Simulation summary

Task: estimate the DFT-r2SCAN result for an In atom (bonded to 5 O; 2.79 Å from the defect) at interstitial H (charge -1; as H on metal; nearest metals Zn at 1.8 Å, In at 1.9 Å, In at 2.8 Å, Ga at 2.8 Å and In at 3.1 Å) in low-density amorphous InGaZnO4 (5.24 g/cm³) (remark: such values missed their lab check, which had only other elements; a learned potential made the glass; usually not the lowest form at this charge).
Answer: ¹¹⁵In quadrupole coupling C_Q (eQV_zz/h) 127 MHz and electric field gradient asymmetry parameter 0.81

Q: What does r²SCAN with semicore states give for an In atom (bonded to 6 O at 2.07 to 2.42 Å) in amorphous InGaZnO_x (In/Ga/Zn molar ratio 2/1/1) (quenched, defect-free, sample ID 6) (remark: such values missed their lab check, which had only other elements; a learned potential made the glass)?
A: The ¹¹⁵In quadrupole coupling C_Q (eQV_zz/h) is 332 MHz.